Computed values

Pt$_{2}$Pd$_{3}$Cu (101) surface (P4/mmm), 10.7 Å film
functional: TASK
workfunction: 4.46 eV

V2MoAl (P42/mmc)
functional: PET-OMat-S (machine-learned potential)
Hill-averaged shear modulus G$_{H}$: 59.31 GPa
aggregate Young's modulus Y (VRH): 159.3 GPa
C$_{11}$: 244.5 GPa
C$_{12}$: 124.7 GPa
C$_{13}$: 129.7 GPa
C$_{33}$: 264.3 GPa

Ag$_{2}$PdF$_{4}$ (010) surface (P2$_{1}$/c), 4.4 Å film
functional: hybrid DFT (HSE06)
electron affinity: 4.76 eV

TiPd$_{3}$ (100) surface (I4/mmm), 9.7 Å film
functional: DFT (LDA)
workfunction: 4.63 eV

ordered In$_{0.4}$Ga$_{0.2}$Al$_{0.4}$As (Imm2)
functional: DFT (LDA)
remark: doubtful: it includes the strain energy of another functional's geometry
heat of formation: -0.34 eV per atom

ordered Hf$_{0.5}$Ti$_{0.5}$In$_{0.5}$Al$_{0.5}$ (P4mm), neutral Al vacancy, 32-atom cell
functional: DFT (r2SCAN)
average outward displacement of the defect's nearest neighbors: -0.015 Å
largest host-atom relaxation distance: 0.078 Å

AgAl (Fd-3m)
functional: DFT (r2SCAN)
unit-cell edge length a: 8.081 Å
mass per unit volume: 6.790 g cm⁻³
average distance from each atom to its closest neighbor: 2.857 Å
minimum nearest-neighbour distance: 2.857 Å

L12 Pt$_{3}$Al, Al-site Rh, 1 in 8
functional: DFT (r2SCAN)
unit-cell edge length a: 3.894 Å
avg. dopant–NN distance (12 neighbors): 2.764 Å
atomic volume change ΔΩ/Ω$_{0}$: 0.372 %

YCo$_{2}$AlC (100) surface (Cmcm), 3.8 Å film
functional: r2SCAN+rVV10
remark: doubtful
DOS within ~0.2 eV of E$_{F}$: 0.768 states/eV per atom

BaAuSn$_{3}$ (100) surface (I4mm), 10.0 Å film
functional: r2SCAN+SOC
remark: doubtful: it includes the strain energy of another functional's geometry
surface energy σ: 0.48 J/m2

Zr2Nb (P4/nmm), neutral Nb vacancy, 24-atom cell
functional: hybrid DFT (HSE06)
DOS within ~0.4 eV of E$_{F}$: 1.095 states/eV per atom

Mg4CuZn (I422), (100) surface, 9.8 Å film
functional: HSE12s
workfunction: 3.58 eV

Mg$_{6}$RhAg (I4/mmm)
functional: PET-OMat-S (machine-learned potential)
C$_{44}$: 47.86 GPa
Hill-averaged Poisson ratio: 0.282
longitudinal acoustic velocity (polycrystalline average): 4.758 km s⁻¹
shear sound speed (polycrystalline): 2.619 km s⁻¹
Debye temperature from elastic constants: 323.1 K

La$_{2}$Rh$_{4}$AlGe$_{3}$ (P-4m2), neutral Ge vacancy (4-fold site), 30-atom cell, from the pure elements
functional: rev-vdW-DF2
remark: doubtful: it includes the strain energy of another functional's geometry
defect formation energy: 1.07 eV

Mg2C3 (Pnnm), (001) surface, 7.4 Å film
functional: hybrid DFT (HSE06)
surface energy σ: 1.07 J/m2

Cs$_{2}$HgF$_{5}$ (P4/mmm), neutral F vacancy (5-fold site), 32-atom cell, from the pure elements
functional: DFT (r2SCAN)
defect formation energy: 1.13 eV